Calculated properties

HSE gives orthorhombic AlAs₃In₃Sb (Pmm2, No. 25) a transverse sound velocity vt of the polycrystalline aggregate of 2.420 km/s and a Debye characteristic temperature from elastic data of 262.8 K.
GGA-PBEsol gives triclinic ordered Hf₀.₂₅Zr₀.₇₅O₂ (P1, No. 1) a transverse sound velocity vt of the polycrystalline aggregate of 3.670 km/s and a Debye characteristic temperature from elastic data of 538.4 K.
GGA-PBEsol gives rhombohedral AgCu₄Sr (R3m, No. 160) a transverse sound velocity vt of the polycrystalline aggregate of 1.766 km/s and a Debye characteristic temperature from elastic data of 232.8 K.
optPBE-vdW gives tetragonal CdCl₂FrI (P4/mmm, No. 123) a transverse sound velocity vt of the polycrystalline aggregate of 1.589 km/s and a Debye characteristic temperature from elastic data of 161.3 K.
GGA-PBEsol gives monoclinic Ca₂O₅W (C2/c, No. 15) a transverse sound velocity vt of the polycrystalline aggregate of 3.292 km/s and a Debye characteristic temperature from elastic data of 462.5 K.
HSE gives orthorhombic CuNbPdRu (Pmmm, No. 47) a transverse sound velocity vt of the polycrystalline aggregate of 3.050 km/s and a Debye characteristic temperature from elastic data of 419.5 K.
PET-MAD-S 1.6+D3(BJ) (machine-learned potential) gives monoclinic Br₂I₃InK₄ (C2/m, No. 12) a transverse sound velocity vt of the polycrystalline aggregate of 1.447 km/s and a Debye characteristic temperature from elastic data of 141.0 K.
r²SCAN predicts that Ru4Ni2Al5Ga (I4/mmm) has a transverse sound velocity vt of the polycrystalline aggregate of 3.791 km/s and a Debye characteristic temperature from elastic data of 535.8 K.
GGA-PBEsol gives orthorhombic AgAs₂CuGa₄S₄ (C222, No. 21) a transverse sound velocity vt of the polycrystalline aggregate of 2.548 km/s and a Debye characteristic temperature from elastic data of 309.3 K.
GGA-PBEsol predicts that monoclinic AsN₄PSr (Cc, No. 9) has a transverse sound velocity vt of the polycrystalline aggregate of 3.635 km/s and a Debye characteristic temperature from elastic data of 508.0 K.
MACE-MPA-0 (machine-learned potential) predicts that Y6PdPtAg4 (I4/mmm) has a transverse sound velocity vt of the polycrystalline aggregate of 2.006 km/s and a Debye characteristic temperature from elastic data of 233.5 K.
PET-OMat-S (machine-learned potential) gives orthorhombic GeMg₄Mn₄SiSn₂ (Imm2, No. 44) a transverse sound velocity vt of the polycrystalline aggregate of 2.597 km/s and a Debye characteristic temperature from elastic data of 329.7 K.
PET-MAD-S 1.6 (machine-learned potential) predicts that K4Cu4SeS3 (Imm2) has a transverse sound velocity vt of the polycrystalline aggregate of 2.754 km/s and a Debye characteristic temperature from elastic data of 322.9 K.
GGA-PBEsol predicts that KN3 (R-3m) has a transverse sound velocity vt of the polycrystalline aggregate of 1.618 km/s and a Debye characteristic temperature from elastic data of 200.6 K.
HSE predicts that monoclinic CaO₈Sn₂Sr₃ (Pm, No. 6) has a transverse sound velocity vt of the polycrystalline aggregate of 3.254 km/s and a Debye characteristic temperature from elastic data of 445.0 K.
MACE-MPA-0 (machine-learned potential) gives La2CoRh2Ni (C2/m) a transverse sound velocity vt of the polycrystalline aggregate of 1.783 km/s and a Debye characteristic temperature from elastic data of 228.8 K.
GGA-PBEsol predicts that monoclinic AgHg₂InS₃Se (Cm, No. 8) has a transverse sound velocity vt of the polycrystalline aggregate of 1.525 km/s and a Debye characteristic temperature from elastic data of 174.1 K.
MACE-MPA-0 (machine-learned potential) gives Rh3Cu6InSn2 (C2/m) a transverse sound velocity vt of the polycrystalline aggregate of 2.396 km/s and a Debye characteristic temperature from elastic data of 327.2 K.
PET-OMAD-S (machine-learned potential) gives monoclinic BrCdCl₃K₂ (Cm, No. 8) a transverse sound velocity vt of the polycrystalline aggregate of 1.657 km/s and a Debye characteristic temperature from elastic data of 180.4 K.
GGA-PBEsol predicts that monoclinic Cu₂In₂SSe₂Te (C2, No. 5) has a transverse sound velocity vt of the polycrystalline aggregate of 2.001 km/s and a Debye characteristic temperature from elastic data of 230.5 K.
SOGGA gives CaMgH2N2 (Pnnm) a transverse sound velocity vt of the polycrystalline aggregate of 4.627 km/s and a Debye characteristic temperature from elastic data of 728.0 K.
PET-OMat-S (machine-learned potential) gives monoclinic Ga₂La₂SeTe₃ (Pm, No. 6) a transverse sound velocity vt of the polycrystalline aggregate of 2.176 km/s and a Debye characteristic temperature from elastic data of 235.2 K.
GGA-PBEsol gives monoclinic Mg₂SSe₂Te₃Zn₄ (Pm, No. 6) a transverse sound velocity vt of the polycrystalline aggregate of 2.068 km/s and a Debye characteristic temperature from elastic data of 233.4 K.
r²SCAN gives monoclinic InN₆ScW₂ (Pm, No. 6) a transverse sound velocity vt of the polycrystalline aggregate of 2.651 km/s and a Debye characteristic temperature from elastic data of 365.2 K.
GGA-PBEsol gives tetragonal ordered Ge₀.₁₂₅Si₀.₈₇₅C (P4̄m2, No. 115) a transverse sound velocity vt of the polycrystalline aggregate of 7.097 km/s and a Debye characteristic temperature from elastic data of 1061 K.
HSE predicts that orthorhombic NiV₂ (Fmmm, No. 69) has a transverse sound velocity vt of the polycrystalline aggregate of 3.010 km/s and a Debye characteristic temperature from elastic data of 440.8 K.
GGA-PBEsol gives monoclinic Br₄K₂NaRb (P2/m, No. 10) a transverse sound velocity vt of the polycrystalline aggregate of 1.635 km/s and a Debye characteristic temperature from elastic data of 167.0 K.
HSE predicts that tetragonal GeMg₄Se₅ (I4/m, No. 87) has a transverse sound velocity vt of the polycrystalline aggregate of 3.103 km/s and a Debye characteristic temperature from elastic data of 371.6 K.
GGA-PBEsol predicts that HgZn3Te4 (Cm) has a transverse sound velocity vt of the polycrystalline aggregate of 1.782 km/s and a Debye characteristic temperature from elastic data of 192.2 K.
GGA-PBEsol gives triclinic As₄Au₄Ge₃Sn (P1, No. 1) a transverse sound velocity vt of the polycrystalline aggregate of 1.875 km/s and a Debye characteristic temperature from elastic data of 222.7 K.
GGA-PBEsol predicts that tetragonal AsBaBiOSr₃ (I4mm, No. 107) has a transverse sound velocity vt of the polycrystalline aggregate of 2.191 km/s and a Debye characteristic temperature from elastic data of 232.5 K.
EAM (force field) gives monoclinic Ag₃Ni₂Pd₅ (Pm, No. 6) a transverse sound velocity vt of the polycrystalline aggregate of 1.961 km/s and a Debye characteristic temperature from elastic data of 268.4 K.